Calculated properties

Q: What does hybrid DFT (HSE06) give for CoCrS3 [P21/m]?
A: The electronic dielectric constant is 11.3, the refr. index is 3.37, the Δn is 0.466, the normal-incidence reflectance below the band gap is 0.294 and the electronic dipole polarizability is 15.1 Å³ per formula unit.

Task: estimate the DFT (r2SCAN) result for Ba3Lu4O9 [R32, rhombohedral].
Answer: electronic dielectric constant 4.03, refr. index 2.01, Δn 0.044, normal-incidence reflectance below the band gap 0.112, electronic dipole polarizability 31.0 Å³ per formula unit and maximum polar LO phonon wavenumber 690 cm^-1